Computed values

* rhombohedral Mg2KBO3Br2 (R32): DSH calculated band gap 8.12 eV
* orthorhombic InSc2N3 (Immm), +2% uniaxial strain along [100]: r²SCANh calculated smallest direct gap 2.760 eV
* tetragonal Pt4Ti (I4/m): optPBE-vdW energy of formation -0.61 eV/atom
* orthorhombic ZnCa3O4 (Cmmm): TASK calculated smallest direct gap 4.870 eV
* orthorhombic ordered MgSn2S2.5Se0.5 (Pmm2): vdW-DF energy of formation -0.86 eV/atom
* RhO2F6 (P-1), at 2 GPa: LDA net moment 0.11 μB/atom
* tetragonal PtNiTi2 (P4mm): PET-OMat-S (machine-learned potential) energy of formation -0.56 eV/atom
* cubic ZnPdRhY (F-43m): HSE06 energy of formation -0.85 eV/atom
* monoclinic ordered KAl0.5In0.5O2 (P2/m): GW (G0W0 from HSE06) calculated band gap 5.32 eV
* cubic ordered RuGa0.5Al0.5 (Fm-3m): TPSS density of states within about 0.2 eV of the Fermi level 0.839 states/eV per atom, mean Fermi velocity 4.982 10⁵ m/s
* orthorhombic BiWO4 (Pnc2): OFR2 density of states within about 0.4 eV of the Fermi level 0.266 states/eV per atom
* trigonal RhAgCs2Cl6 (P-3m1): AM05 mean electronic relative permittivity 3.324, long-wavelength refractive index (mean over directions) 1.823